DFT results

Ni₃SeO₈ [R-3m, #166]; r2SCAN+rVV10 (remark: the magnetic order is undecided); max. atomic moment 0.77 μB; volume magnetization μ0M 0.03 T; unsigned degree of spin polarisation at EF 38 %; E(lowest non-FM order) − E(FM) -3 meV per magnetic atom
Ag₂FeO₄ [Pnma, #62]; r2SCAN meta-GGA; max. atomic moment 1.33 μB; volume magnetization μ0M 0.00 T; E(lowest non-FM order) − E(FM) -2 meV per magnetic atom
GdW3C4 [R3m]; r2SCAN meta-GGA (remark: the magnetic order is undecided); max. atomic moment 6.91 μB; volume magnetization μ0M 0.91 T; unsigned degree of spin polarisation at EF 9 %; E(lowest non-FM order) − E(FM) 0.0 meV per magnetic atom
Ac6CoInGe [Immm]; r2SCAN meta-GGA; max. atomic moment 1.47 μB; volume magnetization μ0M 0.00 T; unsigned degree of spin polarisation at EF 0.0 %; E(lowest non-FM order) − E(FM) -7 meV per magnetic atom
GdPd₂Bi [I4/mmm, #139]; r2SCAN meta-GGA; max. atomic moment 7.07 μB; volume magnetization μ0M 0.00 T; unsigned degree of spin polarisation at EF 0.0 %; E(lowest non-FM order) − E(FM) -4.2 meV per magnetic atom
KCuMn3Se4 [Cmme]; r2SCAN meta-GGA; max. atomic moment 4.07 μB; volume magnetization μ0M 0.00 T; E(lowest non-FM order) − E(FM) -350.2 meV per magnetic atom
Li₄Ni₃Fe₄O₁₁ [Cm, #8]; r2SCAN+U; max. atomic moment 3.94 μB; volume magnetization μ0M 0.00 T; E(lowest non-FM order) − E(FM) -144 meV per magnetic atom
Cs₂MnF₅ [Cmc2₁, #36]; PBE+U (remark: the magnetic order is undecided); max. atomic moment 3.29 μB; volume magnetization μ0M 0.25 T; E(lowest non-FM order) − E(FM) 0.0 meV per magnetic atom